Calculated properties

gaseous SiCl4, name: silicon tetrachloride
functional: binary-encounter-Bethe (BEB) theory on Hartree-Fock orbitals with an ωB97M-V threshold
remark: not checked against measurements
electron-impact total ionization cross section (TICS) at 12 eV: 0.0231 Å²
electron-impact total ionization cross section (TICS) at 15 eV: 1.28 Å²
electron-impact total ionization cross section (TICS) at 20 eV: 4.74 Å²
electron-impact total ionization cross section (TICS) at 30 eV: 9.61 Å²
electron-impact total ionization cross section (TICS) at 50 eV: 13.6 Å²
electron-impact total ionization cross section (TICS) at 70 eV: 14.3 Å²

a-Ga-Zn-O (cation ratio Ga:Zn = 1:2), O atom (bonded to 1 Ga and 2 Zn at 1.81 to 1.88 Å), undefected host, quenched structure no. 1
functional: r²SCAN with semicore states
remark: such values missed their lab check; a learned potential made the glass
oxygen-17 quadrupolar coupling C_Q: 4.43 MHz

4H-SiC (P63mc) with Ga on 2.78% of the C sites (1.3×10²¹ cm⁻³), periodic array of neutral dopants, site beside 4 Si (hexagonal), at the undoped r2SCAN lattice, site symmetry 3m
functional: r2SCAN meta-GGA
remark: not checked against measurements; another form is close in energy, and other methods may prefer it
average relative lattice constant change expected on relaxing the supercell: 0.759 %
eigenstrain along the c axis: 0.982 %
strain normal to the c axis if the cell were allowed to relax: 0.648 %
lattice strain Δa/a0 normalised by the number of dopant atoms per unit volume: 5.65 Å3
calculated band gap change due to dopant-induced lattice strain alone: -0.016 eV

homogeneous gas-phase protolytic reaction between SiCl(CH3)3 and HCOOH producing Si(CH3)3(OCHO) and HCl
functional: ωB97M-V//ωB97X-D3(BJ)
κ_Eckart (highest TS, 100 °C): 1
κ_Eckart (highest TS, 200 °C): 1
κ_Eckart (highest TS, 300 °C): 1
κ_Eckart (highest TS, 400 °C): 1

C occupying Si sites at the coincidence-lattice interface of B20-structured CoSi(001) against Ti-terminated TiN(111), A = 1.15 nm² per solute, coincidence lattice of 6:15 surface meshes, azimuthal rotation 0°, TiN strained by 1.5% and -2.4%
functional: r2SCAN meta-GGA
remark: this method missed its lab check; an idealized interface, with no sites tried inside the TiN; may not be fully relaxed; the host has moments that may be an artifact; the interface was relaxed in a higher electronic state; the conductor would break within itself first
free-surface minus interface segregation energy per solute atom (Rice-Wang, negative = embrittling), with the solute on the TiN fracture surface: 0.53 eV
change in ideal work of separation per unit area on solute segregation, solute remaining on the TiN surface: 0.07 J/m^2

H2O adsorbed on the clean RuAl(110) surface, molecularly adsorbed at 1.00 per nm²
functional: vdW-DF2
remark: the same calculation in r2SCAN+rVV10 missed its lab check
E_slab+ads − E_slab − E_ads,free: -0.38 eV

otherwise H-covered Si0.5Ge0.5(001)-2×1, reaction SiH2Cl2(g) → SiH2Cl* + Cl* (dissociative adsorption) at the two atoms of one dimer (bare Si and bare Si), 2.46 nm² cell
functional: transition-state theory on r²SCAN+rVV10
remark: this method missed its lab check on barriers; one random arrangement of the alloy
log₁₀ of the rate of crossing the barrier from the gas, per free site, in s⁻¹, at p = 1 Torr and T = 400 °C: 2.7
log₁₀ of the rate of crossing the barrier from the gas, per free site, in s⁻¹, at p = 1 Torr and T = 600 °C: 2.5
log₁₀ of the rate of crossing the barrier from the gas, per free site, in s⁻¹, at p = 1 Torr and T = 800 °C: 2.3
log₁₀ of the rate of crossing the barrier from the gas, per free site, in s⁻¹, at p = 1 Torr and T = 1000 °C: 2.3
log10 k_ads→TS (k in s⁻¹) at 400 °C: 10.9
log10 k_ads→TS (k in s⁻¹) at 600 °C: 11.1

amorphous InGaZnO4, O atom (neighbours Zn at 1.94 Å (which has 4 O), Zn at 2.04 Å (4 O), In at 2.16 Å (5 O), In at 2.17 Å (6 O); 3.98 Å from the defect) at an O vacancy (charge 0; the missing O was bonded to 1 In, 1 Ga and 1 Zn; nearest metals Zn at 1.6 Å, Ga at 1.9 Å, In at 1.9 Å, Ga at 2.6 Å and Ga at 3.0 Å)
functional: LAK with a full core hole on r²SCAN geometries
remark: such values missed their lab check; a learned potential made the glass
O K-edge XAS onset shift vs. the same atom in the defect-free structure: 0.09 eV
shift in the center of gravity of the O K-edge absorption relative to the same atom without the defect: 0.08 eV

CH3NH_ad → CH3_ad + NH_ad on NiSi(010) (Ni/Si-term., b < a < c)
functional: RPBE//rev-vdW-DF2
remark: not checked against measurements
reaction energy with each species adsorbed separately: -0.81 eV

anatase TiO2 with 1 La for Ti and 1 interstitial H in 8 formula units, lowest arrangement found, stress-free
functional: r²SCAN+rVV10
remark: this method missed its lab check; the rutile cell is partly reconstructed; these methods wrongly put other TiO2 phases below rutile
energy relative to rutile: -33.6 meV per formula unit

Al2O3/Al0.25Ga0.75N(0001) stack, Al atom (bonded to 2 O at 1.80 to 1.87 Å and 2 N at 1.88 to 1.90 Å; 1.9 Å from the defect's centre; 0.8 Å into the Al0.25Ga0.75N from the interface at the Ga face (0001) of Al0.25Ga0.75N) at an N vacancy (charge +1; 1.5 Å into the Al0.25Ga0.75N from the interface at the Ga face (0001) of Al0.25Ga0.75N) in a stack
functional: PBEsol ΔSCF on HSE06 geometries
remark: atoms' shifts narrowly missed their lab check; one small model of the interface; the glass has partly ordered; includes a wider rearrangement of the stack; atoms move off their sites; the frozen core made Al's shifts 12% off in test molecules
ΔEB(Al 2p) relative to the same atom in the defect-free system: 0.57 eV
contribution of initial-state effects to the aluminum 2p XPS shift compared with the same atom without the defect: 0.51 eV
final-state (screening) contribution to the Al 2p binding energy shift relative to the same atom in the defect-free structure: 0.06 eV

hydroxylated α-Al2O3(0001), with 15.3 bridging OH per nm², band of the C-C stretch of CH bonded to two C and Hf (mixed with the bend of CH bonded to two C and Hf; the 2nd highest in wavenumber of 4 such; 2 modes per cell) at the reacting site after the step O-H* + Hf(MeCp)2Me(OMe) → O-Hf(MeCp)2(OMe)* + CH4, 1.4 nm² cell
functional: rev-vdW-DF2
remark: the product may have lower forms
mean internuclear distance r of the bonds taking part in the stretch: 1.420 Å

an O vacancy in amorphous In-Zn oxide (In:Zn = 1:5), 150-atom sample no. 3
functional: HSE06 + transition-state theory with r²SCAN prefactors
remark: a learned potential made the glass; not checked against measurements; corrected for the glass's own relaxation; a lower path may be missing
log10(D [cm²/s]) (q = +2, T = 100 °C): -17.2
log10(D [cm²/s]) (q = +2, T = 200 °C): -13.9
log10(D [cm²/s]) (q = +2, T = 300 °C): -11.7
log10(D [cm²/s]) (q = +2, T = 400 °C): -10.2

a-InGaZnO (In:Ga:Zn = 1:2:1), Zn atom (bonded to 4 O at 1.92 to 2.08 Å), undefected host, quenched structure no. 4
functional: r2SCAN meta-GGA
remark: such values missed their lab check; a learned potential made the glass
QCC C_Q for Zn-67: -15.6 MHz
asymmetry ηQ of the quadrupole coupling tensor: 0.71

a-InGaZnO (In:Ga:Zn = 1:3:2), Ga atom (with a share of the trapped electrons; neighbours O at 1.87, 1.88 and 1.90 Å; nearest metal Ga at 2.57 Å; 1.66 Å from the defect) at an O vacancy (charge 0; the missing O was bonded to 3 Ga; nearest metals Ga at 1.4 Å, Ga at 1.7 Å, Ga at 1.9 Å, Zn at 3.5 Å and Zn at 3.5 Å)
functional: r²SCAN ΔSCF
remark: not checked against measurements; a learned potential made the glass
Ga 2p chemical shift in binding energy, referenced to the average of all Ga sites in the defect-free film: -0.65 eV

the reaction N(CH3)2* → CH3NCH2* + H* on Ir(111)
functional: harmonic transition-state theory on r²SCAN+rVV10//rev-vdW-DF2
remark: the same calculation in rev-vdW-DF2 missed its lab check on barriers
log10 k_fwd (s⁻¹) at 200 °C: 10.1
log10 k_fwd (s⁻¹) at 300 °C: 10.6
log10 k_fwd (s⁻¹) at 400 °C: 10.9
log10 of the reverse rate constant in s⁻¹ at 300 °C, per site at unit coverages: 4.7

Si(100) (2×1) surface with two H per dimer, one on each dimer atom, reaction Si-H* + Sn(NMe2)4 → Si-Sn(NMe2)3* + HNMe2 (ligand exchange on a hydrogen-ended surface), surface supercell of 1.18 nm²
functional: r²SCAN+rVV10
remark: not checked against measurements
energy of adsorption before reaction, with negative values for bound states: -0.64 eV
reaction energy with both reactants and products at infinite separation: -0.88 eV
energy of the separated products relative to the separated reactants, at the best site found: -1.14 eV
energy of reaction from isolated reactants to adsorbed products, before any product desorbs: -1.26 eV
energy of desorption of the gaseous product: 0.38 eV

a-In-Zn-O (cation ratio In:Zn = 1:3), O atom (bonded to 1 In and 3 Zn; 2.55 Å from the defect) at an O vacancy holding one H (charge -1; as H on metal; the missing O was bonded to 1 In and 3 Zn; nearest metals Zn at 1.5 Å, Zn at 2.0 Å, Zn at 2.1 Å, In at 2.1 Å and In at 3.5 Å)
functional: r2SCAN meta-GGA
remark: such values missed their lab check; a learned potential made the glass; it may ionize in a larger cell; metals trap two of the electrons, and in HSE06 such forms are almost never as stable as charge +1
oxygen-17 quadrupolar coupling C_Q: 3.07 MHz
asymmetry ηQ of the quadrupole coupling tensor: 0.57

a-SiO2 with a surface OH coverage of 4.1 per nm², reaction [C7H17NO2Si]H* + Hf(NMe2)4 → [C7H17NO2Si]Hf(NMe2)3* + HNMe2 (Hf(NMe2)4 = tetrakis(dimethylamido)hafnium) at a full inhibitor layer of (3-aminopropyl)triethoxysilane (bound by APTES + H* → SiC7H18NO2* + C2H6O; 1.4 per nm²), supercell area of 1.45 nm²
functional: rev-vdW-DF2//r²SCAN+rVV10
remark: not checked against measurements; one patch of a glass that a learned potential made; the slab has a lower form
reaction energy from the separated reactants to the adsorbed products: -0.91 eV
reaction energy to the fully separated products, referenced to the separated reactants: -0.21 eV

a-InGaZnO (In:Ga:Zn = 10:1:1), In atom (bonded to 5 O; 2.56 Å from the defect) at an O vacancy (charge +2; the missing O was bonded to 4 In; nearest metals In at 2.2 Å, In at 2.5 Å, In at 2.6 Å, In at 2.6 Å and In at 3.7 Å)
functional: r2SCAN meta-GGA
remark: such values missed their lab check, which had only other elements; a learned potential made the glass
C_Q(¹¹⁵In): -184 MHz
asymmetry ηQ of the quadrupole coupling tensor: 0.62

O vacancy near an interface of the Hf0.5Zr0.5O2/SiO2/Si(001) stack, 2.8 Å into the amorphous Hf0.5Zr0.5O2 from interface 3, the second interface of SiO2 with Hf0.5Zr0.5O2, at a site bonded to 1 Hf + 3 Zr
functional: HSE06 hybrid DFT
remark: one site in one model; a metastable level; this method missed its lab check
energy of the +1/0 charge transition level above the valence-band maximum of silicon: 0.32 eV
Ec − E(+1/0), Si: 0.81 eV
ε(+1/0) − E_VBM, a-Hf0.5Zr0.5O2: 3.56 eV
separation between the amorphous Hf0.5Zr0.5O2 conduction-band edge and the +1/0 trap level, EC − Et: 1.75 eV
ε(+1/0) − E_VBM, a-SiO2: 4.18 eV
separation between the amorphous SiO2 conduction-band edge and the +1/0 trap level, EC − Et: 3.30 eV

the reaction CHNH2* → CNH2* + H* on Mo(110)
functional: rev-vdW-DF2
remark: not checked against measurements
reaction energy with each species adsorbed separately: -0.54 eV

free-standing (112) slab of tetragonal (P42/nmc) Hf0.5Zr0.5O2 with 12 cation layers, Miller indices referred to a 3.6 × 3.6 × 5.2 Å cell, alternating Hf and Zr planes, clean surface
functional: LDA on r²SCAN+rVV10 geometries
remark: not checked against measurements
energy of the uncleaved crystal above the bulk monoclinic phase (space group P21/c): 84.7 meV per cation

oxidation reaction between aqueous ethaneperoxoic acid and the silicon-germanium bond of Si(OSiH3)(GeH3)2-GeH3 (cluster representation of SiGe with its native oxide on top), +3 explicit H2O, 1 M etchant, 1-step oxidation
functional: ωB97M-V/SMD//B3LYP-D4
remark: this method missed its lab check; ωB97M-V's barriers for Ge and SiGe are far above those from measured etch rates
gas-phase ΔEel part of the activation Gibbs energy at 25 °C: 64.6 kJ/mol
continuum solvation contribution to the Gibbs energy of activation at 25 °C: -27.1 kJ/mol
zero-point energy contribution to the Gibbs free energy of activation at 25 °C: 2.0 kJ/mol
ΔH_therm contribution to ΔG‡(25 °C): -0.6 kJ/mol
entropic barrier −TΔS‡ at 25 °C: 59.8 kJ/mol

isolated slab with 5 metal-atom layers built from bulk non-polar Pbcn HfO2 in the (101) orientation, indices based on a 4.9 × 5.7 × 5.2 Å unit cell, bare surfaces
functional: one-shot HSE06 on r²SCAN+rVV10 orbitals and geometries
remark: not checked against measurements; the k-mesh can miss a band edge
χ (bulk CBM, two-surface average): 0.89 eV

rock-salt MgO with 4 Be for Mg in 16 formula units, one quasi-random cell, (001) film at +2% biaxial strain, space group P1
functional: DFT (PBEsol)
remark: not checked against measurements
lowest optical phonon frequency at q = 0 (32-atom cell, no non-analytic correction): 155 cm⁻¹
Gamma-point frequency of the top optical branch (32-atom cell, nonanalytic term omitted): 942 cm⁻¹

adsorbed tin cluster of 4 atoms on clean GaN(10-10), most stable configuration found, no reaction with the surface
functional: DFT (PBEsol)
remark: the same calculation in r2SCAN+rVV10 missed its lab check; the program warned about an electronic state
cluster binding energy per atom with respect to atoms in vacuum (> 0 if bound): 3.62 eV

polar dissociation of an isolated AsFCl molecule to AsF⁺ and Cl⁻ by electron impact
functional: PBE0-D3(BJ)//ωB97X-D3(BJ)
remark: not checked against measurements
thermochemical threshold Eth(0 K): 9.23 eV

an extra N atom in amorphous Ta4N5, in one cell, at the highest saddle of the easiest endless path, with nearby atoms Ta 1.87, Ta 1.93, Ta 2.06 Å away, without zero-point energy
functional: PBEsol on rescaled r²SCAN geometries
remark: not checked against measurements; an unconverged hop may be higher; exchange with the host's own atoms wasn't searched, and may be easier; for H in metallic glasses such barriers are mostly above the measured ones; a learned potential made the glass
permeation activation energy EP per atom with respect to N2 gas: 1.77 eV

elementary step CH2CHNH2* → CH2CHNH* + H* at the Al/Ni-terminated (110) surface of NiAl
functional: harmonic transition-state theory on RPBE//rev-vdW-DF2
log10 k_fwd (s⁻¹) at 200 °C: 4.7
log10 k_fwd (s⁻¹) at 300 °C: 6.2
log10 k_fwd (s⁻¹) at 400 °C: 7.2
log10 of the reverse rate constant in s⁻¹ at 300 °C, per site at unit coverages: 5.9
base-10 logarithm of the reactive sticking coefficient at 300 °C: -12.6

sinoite (Si2N2O), H-P pair (H_i–P_Si), charge +1, spin 1/2, about C1 symmetry, nucleus: O with 2 Si at 1.62 Å, 2.44 Å from the atom with the most spin
functional: HSE06 hybrid DFT
remark: this charge is never the stable one
¹⁷O principal hyperfine coupling constant (smallest in magnitude): -12.3 MHz
principal component of A(¹⁷O) with the second-largest magnitude: -12.4 MHz
¹⁷O A-tensor eigenvalue of largest magnitude: -23.3 MHz
core-polarization contribution to the ¹⁷O isotropic hyperfine coupling constant: 2.45 MHz

InP in F-43m, intrinsic stacking fault on (111), under 3% tensile strain along the plane's normal, counting the work against that constant stress
functional: PBEsol on r²SCAN geometries
fault-induced potential step ΔV (electron potential energy), crossing towards the cation face: 0.016 eV